First-principles data

gas-phase ion-pair formation e⁻ + AlMe3(thf) → AlMe3⁻ + THF⁺ + e⁻, thf: tetrahydrofuran / r2SCAN-D4//ωB97X-D3(BJ) (remark: not checked against measurements) / thermochemical reaction threshold ΔE(0 K): 9.83 eV
electron-impact cracking of SnS2 gas to SnS⁺ + S + 2e⁻ / ωB97M-V//ωB97X-D3(BJ) (remark: not checked against measurements) / thermochemical reaction threshold ΔE(0 K): 11.43 eV
gas-phase dissociative ionization e⁻ + WEtCl5 → WEtCl4 + Cl⁺ + 2 e⁻ / B2GP-PLYP-D3(BJ)//ωB97X-D3(BJ) (remark: not checked against measurements) / thermochemical reaction threshold ΔE(0 K): 14.99 eV
GaF3(01-12) + 1 GaF3 unit, reaction Ga* + 3 F* + Al(CH3)3(g) → GaF2(CH3)(g) + AlF(CH3)2(g) at the added Ga atom (originally bonded to 6 F), surface unit cell of 2.01 nm² / RPBE//r2SCAN+rVV10 (remark: r2SCAN+rVV10 missed its lab check on which materials etch) / overall ΔE per removed atom: -0.62 eV
amorphous InGaZnO4 generated with a cooling rate of 3 K/ps, O atom (bonded to 3 In and 1 Ga at 1.87 to 2.40 Å), non-defective cell, melt-quench realization 1 / r2SCAN with semicore states (remark: such values missed their lab check; a learned potential made the glass; the sign means little, as η is near 1) / ¹⁷O quadrupole coupling C_Q (eQV_zz/h): 2.10 MHz
Si0.5Ge0.5(001)-(2×1), clean surface, reaction SiH4(g) → SiH3* + H* (dissociative adsorption) at the two atoms of one dimer (bare Si and bare Si), surface cell area 2.46 nm² / rev-vdW-DF2//r2SCAN+rVV10 (remark: not checked against measurements; one random arrangement of the alloy) / reactant adsorption energy (negative if bound): -0.45 eV / ΔE_rxn from the separated reactants to the product: -1.92 eV
F-43m GaAs host with sulfur incorporated at 1.56% of the arsenic lattice positions (3.4×10²⁰ cm⁻³), neutral dopants arranged periodically, fixed undoped r2SCAN cell, without spin-orbit interaction / TASK on r2SCAN geometries (remark: not checked against measurements) / shift of the valence band maximum on doping, referenced to the host atomic cores: -0.036 eV / spectral weight retained by the valence band edge: 98 % / projection of the VBM state onto S: 0.5 % / energy shift of the bottom of the conduction band on doping, with the cores of the host atoms lined up: -0.112 eV / Bloch spectral weight of the CB edge: 85 % / fraction of the conduction band edge state on sulfur: 2.6 %
amorphous In-Ga-Zn oxide (In:Ga:Zn = 3:1:1), O atom (of a hydroxyl; neighbours In at 2.13 Å (which has 6 O), In at 2.35 Å (6 O), In at 2.63 Å (6 O); H at 0.991 Å; 0.99 Å from the defect) at an O vacancy holding two H (charge +2; as one H on metal and a hydroxyl; the missing O was bonded to 3 In; nearest metals In at 1.8 Å, In at 2.5 Å, In at 2.7 Å, Zn at 3.3 Å and In at 3.5 Å) / LAK ΔSCF on r2SCAN geometries (remark: a learned potential made the glass; without the cell's charged background, about 0.2 eV higher per unit of positive charge) / O 1s core-level binding energy shift relative to the O average in the defect-free film: 0.67 eV
α-cristobalite SiO2(101) surface with 4.9 single silanol groups/nm², reaction O-SiH2(NEt2)* + NH2 → O-SiH2(NEtCHMe)* + NH3 (hydrogen abstraction by a radical; following O-H* + SiH2(NEt2)2 → O-SiH2(NEt2)* + HNEt2; the grafted Si is bonded to one O of the surface), 1.63 nm² surface cell / HSE06-D3(BJ)//r2SCAN+rVV10 with a CCSD(T) cluster correction (remark: not checked against measurements; no other adsorption site was searched) / E_ads before reaction (negative = bound): -0.06 eV
hydroxylated monoclinic ZrO2(-111) surface (4.5 bridging OH/nm²), surface Zr atom (bonded to 6 O, and to Cl of the adsorbate; 1.5 Å below the adsorbate-free surface's top heavy atom; one of 2 alike) beside the adsorbed product of the step O-H* + HfCl4 → O-HfCl3* + HCl, 0.75 nm⁻² coverage / r2SCAN+rVV10 (remark: the product may have lower forms) / smallest bond length d(Zr–O): 2.04 Å / largest bonded Zr–O distance: 2.30 Å / surface–adsorbate Zr–Cl bond length: 2.77 Å
perovskite-type GdScO3, P21/m phase, (001) film, biaxial strain of +2%, a ≤ b in pseudocubic notation / PBEsol (remark: the same calculation in PBEsol on the r2SCAN+rVV10 structure missed its lab check) / optical relative permittivity parallel to a: 4.91 / high-frequency dielectric constant along b: 4.66 / ε_∞ along c: 4.92
the aqueous equilibrium [Fe(H2O)6]³⁺ + CH3S⁻ ⇌ [Fe(CH3S)(H2O)5]²⁺ + H2O, ligand, in any protonation state: methanethiolate / ωB97M-V/C-PCM//B3LYP-D4 with no outer waters (remark: the same calculation in ωB97M-V/SMD missed its lab check; a ligand is largely a radical, so the oxidation state is only formal) / log10 K_assoc at T = 25 °C: 33.3
carbon-doped oxide (SiCOH) with one CH3 per Si (amorphous Si22C22O33H66 model), one NH3 molecule, static structure, most stable location in one simulation box, center-to-nearest-atom distance in undisturbed glass: 2.46 Å, shortest contact: H···O 2.27 Å / r2SCAN+rVV10 (remark: the glass is a bond-switching model) / guest harm. vib. freq. (highest, glass fixed): 3560 cm-1 / 2nd highest harmonic eigenfrequency of the guest with the glass immobilised: 3540 cm-1 / 3rd highest harmonic normal-mode frequency of the gas species with the glass network fixed: 3430 cm-1 / rigid-host harmonic frequency ω of guest mode 4 (in descending order of frequency): 1660 cm-1 / rigid-host harmonic frequency ω of guest mode 5 (in descending order of frequency): 1640 cm-1 / rigid-host harmonic frequency ω of guest mode 6 (in descending order of frequency): 1090 cm-1
a regular Zn-O bond near the interface of amorphous Al2O3 on amorphous InGaZn4O7, 0.2 Å into the amorphous Al2O3 from interface 1, total charge 0, reaction: among the atoms of Zn-O + HF, a step that breaks Zn-O, O-H, O-Al, Al-O, Al-O, Al-O, Al-O and F-H and forms Ga-O, O-Al, O-Al, O-Al, Al-O, Al-F, Al-O, Al-O, Al-O, Al-F, Al-O and O-H / HSE06 (remark: one path at one site in one model; a more direct path may be much lower; an end point may not be fully relaxed; may include a change elsewhere in the stack; more than one step, with one saddle converged; the products have a lower arrangement; not checked against measurements) / reverse activation energy: 0.90 eV
aqueous cleavage of the Ti-N bond of Ti(OOH)(OH)2-NHTi(OH)3 (a cluster model of titanium nitride in peroxide) by HF2⁻, plus 3 explicit H2O, etchant conc. 1 M, route beginning with attachment of the incoming group to the metal / ωB97M-V/SMD//B3LYP-D4 (remark: this method missed its lab check; includes the metal's uptake of water; the metal may hold too few waters; forms with a further bridge, which can be much lower, were left out) / Gibbs free energy of the reactant complex relative to the separated reactants at 25 °C: 11.4 kJ/mol / Gibbs free energy of the first transition state (Ti-F bond formation and H transfer) relative to the separated reactants at 25 °C: 23.5 kJ/mol / relative free energy ΔG of IM1 at 25 °C (bond still intact, new ligand other than water at the metal centre, separated reactants taken as zero): -23.6 kJ/mol / ΔG‡(TS2) with respect to the separated reactants for Ti–F bond formation at 25 °C: -4.9 kJ/mol / relative free energy of the bond-intact second intermediate bearing a new non-aqua ligand on the metal (25 °C, sum of isolated reactants set to zero): -63.1 kJ/mol / free energy at 25 °C of the third activated complex (cleavage of the Ti-N bond) with the separated reactants taken as zero: -39.6 kJ/mol
Al [Fm-3m], randomly distributed substitutional P on Al sites, defect-to-lattice-site ratio 2.9:100 / PBEsol / RMS atomic displacement from lattice sites: 0.06 Å / largest principal strain against the perfect crystal at equal volume (in any cell, uncertain by up to 2 points): 1.5 %
bare (0001) face of ruthenium, dichlorobis(cyclopentadienyl)hafnium adsorbed on a full inhibitor layer of butanethiol (bound by BuSH → C4H9S* + ½ H2; 5.7 per nm²), less one molecule per cell,, A = 1.57 nm², P = 10 Pa / transition-state theory on rev-vdW-DF2//r2SCAN+rVV10 (remark: not checked against measurements; with estimated vibrations) / log10(equilibrium coverage) of the molecularly adsorbed species at 250 °C, as a fraction of sites and with reactions neglected: -9.4
gas-phase dissociative ionization e⁻ + SnF4(PMe3) → SnF3(PMe3)⁺ (as loosely held pieces) + F + 2 e⁻ / PBE0-D3(BJ)//ωB97X-D3(BJ) (remark: not checked against measurements) / thermochemical reaction threshold ΔE(0 K): 9.75 eV
gaseous IrBr3⁺, quartet, cation of: iridium tribromide / r2SCAN-D4//ωB97X-D3(BJ) (remark: a ground state's spin is unsure) / E_el(doublet) − E_el(quartet): 0.06 eV
zinc-blende InP [F-43m], H on P's site, neutral, H relaxed off the site, like an interstitial beside a vacancy / HSE06 (partly with r2SCAN force constants) + T-matrix and Boltzmann transport (remark: the same calculation in r2SCAN missed its lab check) / phonon thermal conductivity at 300 K and a defect density of 1 × 10¹⁷ cm⁻³: 70.7 W/(m K) / 300 K lattice thermal conductivity at a defect density of 1E18 cm-3: 63.6 W/(m K) / lattice thermal conductivity (LTC) with 1 × 10^19 defects/cm^3 at T = 300 K: 41.0 W/(m K) / 300 K lattice thermal conductivity at a defect density of 1E20 cm-3: 18.6 W/(m K) / phonon thermal conductivity at 300 K and a defect density of 1 × 10²¹ cm⁻³: 7.68 W/(m K)
bare (111) face of copper, dichlorobis(cyclopentadienyl)hafnium adsorbed on a full inhibitor layer of aniline (bound by aniline → C6H6N* + ½ H2; 5.4 per nm²), less one molecule per cell,, 1.48 nm² surface unit cell / rev-vdW-DF2//r2SCAN+rVV10 (remark: not checked against measurements) / molecular ΔE_ads (negative for binding): -0.59 eV
freestanding HfO2 membrane with (100) faces and 8 cation layers, derived from the tetragonal P42/nmc polymorph, orientation given for a 3.6 × 3.6 × 5.2 Å bulk cell, each surface carrying 1 adsorbed HF per 37 Å² / HSE06 on r2SCAN+rVV10 geometries (remark: not checked against measurements) / bulk energy difference ΔE, parent phase minus monoclinic (P21/c) phase: 154.7 meV per cation
cubic Sc2O3 [Ia-3], F_O-V_O pair, lowest-energy structure taken separately for each charge / r2SCAN (remark: the supercell may bias an open shell's anisotropy; not checked against measurements) / lowest principal value of the force dipole tensor at defect charge q = 0 (positive when it dilates the crystal): 0.8 eV / P_2 (q = 0), elastic dipole tensor eigenvalue with P_1 ≤ P_2 ≤ P_3 (positive for expansion): 2.7 eV / elastic dipole tensor, max. principal value (q = 0, > 0 for expansion): 5.5 eV
GeH4 on hydroxylated bixbyite Y2O3(111) with 3.1 bridging OH per nm², molecular adsorption, coverage 0.52 nm⁻² / r2SCAN+rVV10 / closest bonding distance of adsorbate H to surface Y: 2.73 Å / largest change in Ge-H bond length on adsorption: 0.006 Å